formula	space group	case	theory	remark	result
α-cristobalite SiO2(101) with 4.9 single silanols per nm²	-	reaction O-Co(C5H5)* + HCOOH → O-Co(O2CH)* + CpH (co-reactant's ligand exchange; following O-H* + CoCp2 → O-Co(C5H5)* + CpH; the grafted Co is bonded to one O and one OH of the surface), 1.63 nm² cell	r2SCAN+rVV10	the reference surface isn't in its lowest form	Bader partial charge of the reacting cobalt atom at the transition state 1.20 e; Bader partial charge of the reacting hydrogen atom at the transition state 0.40 e
AlN	-	Mg-H pair (Mg_Al–H_i), charge +1, spin 1/2, about Cs symmetry, nucleus: Al with 4 N at 1.87 to 1.91 Å, 1.91 Å from the atom with the most spin	PBEsol on HSE06 geometries	the isotropic part lacks core polarization	²⁷Al isotropic hyperfine coupling constant -14.3 MHz; ²⁷Al anisotropic hyperfine constant b (A∥ = a + 2b) 0.96 MHz
ScAl	Pm-3m	Ir on Sc's site, rich limits set by the pure elements or spontaneous vacancies, ignoring other compounds	optB86b-vdW on r2SCAN geometries	not checked against measurements; may not be converged with the cell's size	Ir impurity formation energy in the Sc-rich limit, referenced to bulk Ir -0.07 eV; Ir impurity formation energy in the Al-rich limit, referenced to bulk Ir -1.02 eV
Mg segregated to the coincidence interface between Mo(110) and N-terminated wurtzite AlN(000-1)	-	interfacial solute density of one atom per 0.84 nm², 6:5 surface cells in coincidence at 19.5°, AlN side strained by 1.4% and -0.6%	RPBE	not checked against measurements; an idealized interface, with no sites tried inside the AlN	energy change on moving the solute from a substitutional site in bulk Mo to the most stable segregation site -1.07 eV
amorphous InGaZnO_x (In/Ga/Zn molar ratio 2/1/2)	-	O atom (bonded to 2 In and 1 Zn; 3.73 Å from the defect) at interstitial H (charge -1; as a hydroxyl; nearest metals In at 2.6 Å, Zn at 2.6 Å, Zn at 2.6 Å, In at 2.7 Å and In at 2.8 Å)	DFT-r2SCAN	such values missed their lab check; a learned potential made the glass; it may ionize in a larger cell; metals trap two of the electrons, and in HSE06 such forms are almost never as stable as charge +1	¹⁷O quadrupolar coupling constant C_Q 3.09 MHz; asymmetry ηQ of the quadrupole coupling tensor 0.26
monoclinic ZrO2	-	Au dopant on a Zr site, total magnetic moment 0 μB for q = -1 and 1 μB for q = -2	DD-r2SCAN	such barriers missed their lab check, and real ones can be far lower	classical activation energy for electron capture at charge -1, from the CC diagram 0.22 eV; electron capture barrier from Marcus theory (initial charge state -1) 0.19 eV
4H-SiC	-	Cd dopant on a Si site, hexagonal Si position in the 4H lattice, charge q = +1, 3 unpaired e⁻, free-carrier scattering omitted, defects at 1E20/cm3, directional avg.	HSE06 (partly with r2SCAN force constants) + T-matrix and Boltzmann transport	the same calculation in r2SCAN missed its lab check on dopants that give free carriers; the defect's scattering is probably a little low; leaves out scattering by the defect's spin or reorientation; from a small supercell, whose images affect the defect strongly	lattice thermal conductivity at 300 K with defect scattering from force-constant changes only 236 W/(m·K)
Si on Al's site in a stack of amorphous Al2O3 between Mo(110) electrodes with 6.2 more O per nm²	-	9.3 Å from the electrode's outer plane at interface 2, in the amorphous Al2O3, at a site bonded to 4 O, 8.9×10¹³ per cm²	LAK	one site in one model	charge state of the defect when the electrode sets the Fermi level 1 e; number of electrons donated to the metal gate by the defect, Bader partitioning 0.47; qB(Si), the net Bader charge 3.35 e
bare TiN(100)	-	C atom (in CH3; bonded to 3 H, and to Ti of the surface) of the adsorbed product of the step GaMe3 → GaMe2* + Me*, coverage 0.86 per nm²	r2SCAN on r2SCAN+rVV10 geometries	the program warned about the relaxation's electronic state; the product may have lower forms	Q_Bader of C (ground state) -0.41 e; q_Bader(C) with the core hole (hole charge included) -1.21 e; number of electrons gained by the adsorbate on core-hole formation from Bader analysis, which overestimates the charge transfer 0.53
gas-phase dissociative ionization e⁻ + ScCl2(NMe2) → ScCl(NMe2) + Cl⁺ + 2 e⁻	-	-	PBE0-D3(BJ)//ωB97X-D3(BJ)	not checked against measurements	thermodynamic threshold (T = 0 K) 18.29 eV
amorphous indium zinc oxide with an atomic In:Zn ratio of 1:3	-	O atom (bonded to 2 In and 1 Zn; 2.69 Å from the defect) at an O vacancy (charge 0; the missing O was bonded to 3 In and 1 Zn; nearest metals In at 1.8 Å, In at 2.0 Å, Zn at 2.5 Å, In at 2.7 Å and In at 3.5 Å)	DFT-r2SCAN	not checked against measurements; a learned potential made the glass; it may ionize in a larger cell; with the core hole its sign may differ	initial-state oxygen 1s core-electron binding energy minus its mean value in the film without defects -0.32 eV; O 1s binding energy shift in the initial-state approximation, relative to the same atom without the defect 0.14 eV
Zn2SnO4 (P4122) with Mo on 6.25% of the Zn sites (1.5×10²¹ cm⁻³)	-	periodic array of neutral dopants, site beside 6 O, at the undoped r2SCAN lattice, no spin-orbit coupling	TASK on r2SCAN geometries	the same calculation in HSE06 missed its lab check	c-axis optical effective mass of the undoped host at the same electron density in the rigid-band approximation 0.482 m_0; rigid-band optical mass m*_opt perpendicular to c of the undoped crystal at matched electron density 0.489 m_0
MgO	-	Os dopant on a Mg site, charge +2, spin 1, about D4h symmetry, nucleus: Os with 6 O at 1.98 to 2.05 Å, part of the defect and with the most spin	DFT-HSE06	-	spin-up minus spin-down electron count in the atom's Voronoi cell 1.482 electrons; PAW-sphere s spin population of the atom 0.075 electrons; atomic p spin population ρp (PAW sphere) 0.011 electrons; Nd↑ − Nd↓ in the atom's PAW sphere 1.483 electrons; f component of the site's PAW-sphere spin magnetisation -0.011 electrons
hexagonal La2O3	-	Al-Al pair (Al_La–Al_La), charge +1, spin 1/2, about C1 symmetry, nucleus: Al with 4 O at 1.77 to 1.85 Å and 1 Al at 2.65 Å, part of the defect, 3.35 Å from the atom with the most spin	DFT-HSE06	the isotropic part lacks core polarization	²⁷Al isotropic hyperfine coupling constant -1.76 MHz; ²⁷Al anisotropic hyperfine constant b (A∥ = a + 2b) 0.49 MHz
polar orthorhombic (Pca21) ZrO2 with N on 1.56% of the anion sites and Cl on 1.56% of the anion sites	-	cell and ions relaxed to zero stress, Zr32O62NCl cell, single-domain state, 1 along the long axis, 3 along P measured from the fluorite phase	DFT-PBEsol	not checked against measurements	piezoelectric coefficient e33 -1.54 C/m²; piezoelectric coefficient e31 -1.61 C/m²; piezoelectric coefficient e32 -1.82 C/m²; piezoelectric coefficient e15 -0.28 C/m²; piezoelectric coefficient e24 0.74 C/m²
Si•(Si₂Ge) dangling bond near the HfO2/SiO2/Si0.75Ge0.25(001) interface with the Si0.75Ge0.25 held to the Si in-plane lattice	-	0.4 Å into the Si0.75Ge0.25 from interface 1, the upper (001) face of Si0.75Ge0.25 against SiO2, total charge 0, reaction: Si-H + HF → Si-F + H2	HISS	one path at one site in one model; the molecule starts bonded to another atom; not checked against measurements	energy of the initial state with respect to a lone neutral passivated site and a free HF molecule -0.90 eV
Ta(CH3O)5(NH3)* → Ta(CH3O)5* + NH3* on TaN(10-11) (ε phase, N-term.)	-	-	r2SCAN+rVV10//rev-vdW-DF2	this method puts whole depositions too far uphill	ΔEr (each adsorbed species calculated separately) -1.34 eV
reaction chd* → cyclo[CH2CHCHCHCHCH]* + H* on Ir(111) precovered with 2.5 Me-amd per nm²	-	1.61 nm² cell, Me-amd: N,N'-dimethylacetamidinate, chd: 1,3-cyclohexadiene	rev-vdW-DF2	-	stretched C-H bond length in the TS geometry (bond breaking) 1.52 Å; imaginary frequency of the transition state (magnitude, rigid slab) 748 cm-1; net atomic Bader charges summed over the adsorbate in the transition state -0.24 e; ZPE correction to the forward barrier -0.13 eV
bare Rh(111)	-	ordered monolayer of the phosphonic acid C6H6F9O3P (R-PO(OH)2 → RPO3H* + ½ H2, R = 1H,1H,2H,2H-perfluorohexyl), 2.68 molecules per nm², 1 per cell	optB88-vdW on rev-vdW-DF2 geometries	not checked against measurements	monolayer formation energy per molecule from the uncoated substrate and the vapor (negative values favorable) -2.04 eV
hexagonal Co	P63/mmc	P at a vacancy trap site, ferromagnetic, equilibrium vacancy concentration, PH3 and H2 at 1 bar each, assuming no compound formation	RPBE	not checked against measurements; beyond the dilute limit, so only a formal value	log₁₀ ceq (dissolved P atoms per host atom, T = 100 °C) 7.4; log₁₀ ceq (dissolved P atoms per host atom, T = 400 °C) 4.8; log₁₀ ceq (dissolved P atoms per host atom, T = 800 °C) 3.7
amorphous indium zinc oxide with an atomic In:Zn ratio of 2:1	-	O atom (bonded to 2 In and 2 Zn; 3.95 Å from the defect) at an O vacancy holding one H (charge -1; as H on metal; the missing O was bonded to 3 In and 1 Zn; nearest metals In at 1.8 Å, In at 2.3 Å, Zn at 2.7 Å, In at 3.7 Å and In at 3.8 Å)	LAK on r2SCAN geometries	such values missed their lab check; a learned potential made the glass; it may ionize in a larger cell; metals trap two of the electrons, and in HSE06 such forms are almost never as stable as charge +1; the sign means little, as η is near 1	¹⁷O quadrupolar coupling constant C_Q 0.91 MHz
amorphous InGaZnO_x (In/Ga/Zn molar ratio 5/1/3)	-	In atom (with a share of the trapped electrons; neighbours O at 2.14, 2.19, 2.24 and 2.25 Å; nearest metal In at 2.91 Å; 2.26 Å from the defect) at an O vacancy holding one H (charge -1; as H on metal; the missing O was bonded to 2 In and 2 Zn; nearest metals Zn at 1.7 Å, Zn at 2.0 Å, In at 2.3 Å, In at 2.4 Å and Ga at 3.5 Å)	HSE06 ΔSCF on r2SCAN geometries	not checked against measurements; a learned potential made the glass; it may ionize in a larger cell; metals trap two of the electrons, and in HSE06 such forms are almost never as stable as charge +1; without the cell's charged background, about 0.2 eV higher per unit of positive charge	In 3d binding energy relative to the average for indium in the defect-free film -0.19 eV
rutile SnO2	P42/mnm	Cl dopant on an O site, +1 charge state, 1 × 10²⁰ defects per cm³, excluding scattering by free carriers, isotropic average	PBEsol (partly with r2SCAN force constants) + T-matrix and Boltzmann transport	the same calculation in r2SCAN missed its lab check on dopants that give free carriers	lattice thermal conductivity κL at 300 K in the mass-only approximation for defect scattering 37.4 W/(m·K)
cubic CaF2	-	La-H pair (La_Ca–H_i), charge 0, C4v symmetry, local vibrational mode: the 2nd highest of 2, 2-fold degenerate	DFT-r2SCAN	-	change in harmonic wavenumber upon deuteration at the defect's H site -265.9 cm-1; ν(H)/ν(D) (harmonic, H → D at the defect) 1.378
technetium-doped 2H-WS2 (P63/mmc) at a doping level of 7.7×10²⁰ atoms/cm³ (4.17% W-site substitution)	-	bulk layered host, neutral dopants in periodic supercell geometry, lattice held at undoped r2SCAN+rVV10 values, site sym. mm2, w/o SOC	r2SCAN on r2SCAN+rVV10 geometries	not checked against measurements; another form is close in energy, and other methods may prefer it; the conduction band edge is ill-defined	spin-down (minority) shift on doping of the lowest branch of the split conduction band edge -0.206 eV; spectral weight w of the lowest-lying sublevel of the minority-spin conduction-band edge 22 %; energy shift on doping of the second-lowest component of the split conduction band minimum in the minority-spin channel -0.077 eV; CBM spectral weight in the second lowest of its split levels (minority spin) 14 %; minority-spin shift of the third-lowest conduction-band-edge sublevel upon doping 0.010 eV; share of spectral weight in the third-lowest sublevel of the split CBM, minority spin 40 %
AlH(CH3)2 on acac-precovered (2.5 nm⁻²) Al-terminated RuAl(100)	-	1.61 nm² cell, acac: acetylacetonate	r2SCAN+rVV10//rev-vdW-DF2	the same calculation in rev-vdW-DF2 missed its lab check on clean surfaces; the clean surface's cell may differ in width	E_ads − E_ads(clean surface), positive if weaker 0.28 eV
adlayer of atomic Al on Al-terminated D023-ZrAl3(110)	-	surface cell area 1.47 nm²	rev-vdW-DF2	not checked against measurements	average formation energy per adsorbate with respect to solid Al, 0.7 adsorbates/nm² 0.01 eV; average formation energy per adsorbate with respect to solid Al, 2.0 adsorbates/nm² 0.01 eV; average formation energy per adsorbate with respect to solid Al, 16.3 adsorbates/nm² -0.01 eV
cubic Mo3Si	Pm-3n	Ca diffusion by exchange with a vacancy, replacing molybdenum, with a molybdenum-site vacancy as its partner	DFT-r2SCAN	not checked against measurements; activation energies built on it missed their lab check	activation energy for migration in the [010] direction 4.27 eV; upper bound on the migration barrier for three-dimensional diffusion 4.47 eV; maximum saddle-point energy of the dopant-moving jumps, with the lowest dopant–vacancy pair as zero 4.27 eV
β-Si3N4(0001) with surface densities of 6.0 nm⁻² for NH2 and 6.0 nm⁻² for NH	-	band of the antisymmetric Si-N stretch of NH bonded to two Si (one mode per cell) at the reacting site after the step Ru(dmbd)(CO)3 → Ru(dmbd)(CO)2* + CO (dmbd = 2,3-dimethylbutadiene), cell area 1.5 nm²	DFT-PBEsol	such values missed their lab check in r2SCAN+rVV10; the product may have lower forms	harmonic frequency 909 cm-1
bare Cu2O(111)	-	reaction WF6 → WF5* + F* (dissociative adsorption), 1.24 nm² supercell	transition-state theory on r2SCAN+rVV10	this method missed its lab check on barriers; other bonds change too	log10(kf/s⁻¹) at 100 °C starting from the adsorbed pre-reaction complex 11.0; log10(kf/s⁻¹) at 200 °C starting from the adsorbed pre-reaction complex 11.3; log10(kf/s⁻¹) at 300 °C starting from the adsorbed pre-reaction complex 11.6; log10(kf/s⁻¹) at 400 °C starting from the adsorbed pre-reaction complex 11.8
overall reaction 5 Ti[N(CH3)2]4(g) + 12 SiHCl3(g) → Ti5Si3(s) + 9 SiCl4(g) + 20 CH3NCH2(g) + 16 H2(g)	-	-	RPBE//rev-vdW-DF2	this method missed its lab check, putting depositions too far uphill	reaction energy without zero-point or thermal corrections 22.63 eV; reaction free energy at 200 °C with each gas at 1 bar 1.50 eV; reaction free energy at 300 °C with each gas at 1 bar -2.15 eV; reaction free energy at 400 °C with each gas at 1 bar -5.84 eV
the aqueous cleavage of the Sn-O bond of Sn(OH)2F-OSn(OH)3 (a cluster model of SnO2) by H3PO4	-	3 further explicit waters, etchant at 1 mol/L, a path on which the metal first binds the new group	ωB97M-V/SMD//B3LYP-D4	this method missed its lab check; includes the metal's uptake of water; the metal may hold too few waters; forms with a further bridge, which can be much lower, were left out	ΔGRC relative to isolated reactants (T = 25 °C) -92.6 kJ mol⁻¹; relative Gibbs energy of TS1 (Sn-O bond forming and H transfer, 25 °C, separated reactants taken as zero) -87.7 kJ mol⁻¹; Gibbs free energy of the intermediate (bond intact, new non-water ligand on the metal) relative to the separated reactants at 25 °C -138.8 kJ mol⁻¹; G(product complex) − G(separated reactants) at 25 °C -103.0 kJ mol⁻¹